Sr2Pb2ErCu3O8 [P4/mmm] by r²SCAN (remark: 4f levels left out) -> hull distance 17 meV atom⁻¹, volumetric mass density 7.88 g/cm³, non-4f contribution to the total magnetic moment 0.00 μB per formula unit, spin-orbit-corrected formation energy per atom -1.908 eV per atom
NaMnInCl4 [P21/m] by r²SCAN+U+rVV10 -> hull distance 86 meV atom⁻¹, volumetric mass density 2.96 g/cm³